First-principles data

Al3 Ga4 P3 Sb4 (No. 160) was studied in MACE-MPA-0 (machine-learned potential), where its formation energy per atom equals -0.2 eV atom⁻¹.
The In_Al defect (next to 4 Sb) in Al2 Ga1 P1 Sb2 (No. 156) (1 of 18 replaced) was studied in N12, where its calculated E_LUMO − E_HOMO equals 0.000 eV.
Fe2 La2 N1 P2 (No. 12) was studied in DFT (PBEsol), where its compression modulus equals 132 GPa.
the Nb-Ir-Ni compound NbIrNi₄ (No. 216) was studied in DFT (PBEsol), where its a-axis length equals 6.576 Å.
Within DFT (r2SCAN), the In_Ti defect in Rb₂Cu₂TiS₄ (rubidium copper titanium sulfide) (No. 132) (1 of 4 replaced) is found to have an a-axis length of 5.619 Å, a c-axis length of 13.34 Å, an average bond length at the dopant site (4 nearest neighbors) of 2.449 Å and a relative variation of the volume per atom of 1.366 %.
Within MS-PBEl, GaTaO₄ (gallium tantalum oxide) (No. 12) is found to have a calculated min. direct gap of 4.196 eV.
CaLaSe₂ (calcium lanthanum selenide) (No. 141) was studied in PET-OMAD-S (machine-learned potential), where its lowest optical phonon frequency at Γ (imaginary shown as negative) equals 57.03 cm-1.
Within DFT (PBEsol), the Pd-Pt-Cu compound Pd₃PtCu₄ (No. 229) is found to have a mean atomic volume of 13 Å^3/atom.